Compound & Space group & Functional & Mean electron effective mass [m_e] \\
\hline
Sb2Si2O7 & C2/m & r2SCAN & 0.71 \\
ordered Ga$_{0.2}$Al$_{0.8}$P$_{0.4}$Sb$_{0.5}$As$_{0.1}$ & C2 & PBEsol & 0.17 \\